Simulation summary

orthorhombic Li2CdSnTe2Se2 (Fmm2, #42) by DFT (LDA) (remark: doubtful) → conduction-band effective mass 0.21 m_0
tetragonal Al4N3P (I-42m, #121) by DFT-PBEsol → conduction-band effective mass 0.25 m_0
Y2O2ClBr (P4mm) by DFT-PBEsol → conduction-band effective mass 0.76 m_0
triclinic ZnLuGaSe2STe (P1, #1) by TASK → conduction-band effective mass 1.00 m_0
rhombohedral GeSnO3 (R-3c, #167) by mTASK → conduction-band effective mass 0.77 m_0
monoclinic BaCaPtO3 (C2/m, #12) by r²SCAN+rVV10 (remark: doubtful) → conduction-band effective mass 0.40 m_0
Ag3TaSSe3 (R3m) by DFT-HSE06 → conduction-band effective mass 0.57 m_0
tetragonal SrGeSSe (P4/mmm, #123) by DFT (LDA) → conduction-band effective mass 0.15 m_0
monoclinic Ba3SrZn2As2Sb2 (Pm, #6) by HLE17 → conduction-band effective mass 0.30 m_0
Mg2CdHgZnTe5 (Cm) by DFT-PBEsol → conduction-band effective mass 0.09 m_0
monoclinic Mg2Sn2GeO8 (C2, #5) by DFT-r2SCAN → conduction-band effective mass 0.32 m_0
tetragonal MgSn2S3 (I4/mmm, #139) by MN15-L → conduction-band effective mass 0.39 m_0
monoclinic InSbF6 (C2/m, #12) by DFT-PBEsol (remark: doubtful) → conduction-band effective mass 0.54 m_0
MgZnCdSe2Te (Cm) by optB88-vdW+U → conduction-band effective mass 0.09 m_0
tetragonal Sr2MgO2ClBr (I4mm, #107) by DFT-PBEsol (remark: doubtful) → conduction-band effective mass 0.51 m_0
trigonal Hf2TiGeC4 (P3m1, #156) by SCAN+rVV10 → conduction-band effective mass 0.51 m_0